tetragonal HfTaZr in P4/nmm, No. 129
functional: vdW-DF3-opt2
remark: doubtful: it includes the strain energy of another functional's geometry
energy relative to the P3m1 structure: 15.11 meV/atom

cubic Be6CdHgSe8 in F-43m, No. 216
functional: r²SCAN
volume: 20.0 Å³ per atom

tetragonal RhPd4Zn5 in P4/mmm, No. 123
functional: LDA
density of states within about 0.2 eV of the Fermi level: 0.277 states/eV per atom

trigonal Nb3TeBr7 in P3m1, No. 156
functional: SevenNet-l3i5+D3(BJ) (machine-learned potential)
energy of formation: -1.06 eV per atom

Hf2TlC MAX phase, +3% [0001] uniaxial strain, lateral dimensions fixed
functional: r²SCAN
density of states within about 0.2 eV of the Fermi level: 0.226 states/eV per atom
energy relative to the unstrained cell: 11.41 meV/atom
uniaxial stress, positive in tension: 6.813 GPa

rhombohedral SrAl2ZrO6 in R32, No. 155
functional: GGA-PBEsol
mean electron mass: 1.75 electron masses

orthorhombic CoGa2O6 in Pnnm, No. 58
functional: r²SCAN
density of states within about 0.4 eV of the Fermi level: 0.372 states/eV per atom
spin polarisation near the Fermi level: -98.29 %
largest spin moment on one atom: 1.010 μB

TlPtBiO6 in P312
functional: LDA
density of states within about 0.2 eV of the Fermi level: 0.188 states/eV per atom

orthorhombic Hf2Nb3AlN6 in Amm2, No. 38
functional: GGA-PBEsol
computed band gap: 0.00 eV

tetragonal TiVO4 in I-4m2, No. 119
functional: r²SCAN
lattice constant a: 3.753 Å
lattice constant c: 9.447 Å
density: 4.063 g/cm³
mean distance to the nearest neighbour: 1.917 Å

hexagonal Hf4GaGeB2 in P-6m2, No. 187
functional: GGA-PBEsol
energy of formation: -0.54 eV per atom

tetragonal ErZrBi in P4/nmm, No. 129
functional: MGGAC
net moment: 0.90 μB per atom

W2B3 in Imm2, +0.5% biaxial strain in the (100) plane
functional: r²SCAN
volume: 9.8 Å³ per atom

ZnAl2GeO6 in R3
functional: LDA
volume: 9.0 Å³ per atom

tetragonal CoNi5Al2 in I4/mmm, No. 139
functional: HSE
remark: doubtful
energy of formation: -0.43 eV per atom

LuF3 in P63/m, on the lattice of NpF3
functional: r²SCAN
shear modulus (Hill average): 11.74 GPa
Young's modulus (Hill average): 31.08 GPa
elastic constant C11: 62.43 GPa
elastic constant C12: 12.87 GPa
elastic constant C13: 22.72 GPa